Calculated properties

| Crystal | Symmetry | System | Theory | Average nearest-neighbor distance [Å] | Separation of the film's two opposite outermost atomic planes [Å] | Shortest interatomic contact [Å] |
|---|---|---|---|---|---|---|
| AlBAs2 | R3m | (11-20) surface, 5.6 Å film | DFT (PBE) | 2.163 | 4.508 | 2.054 |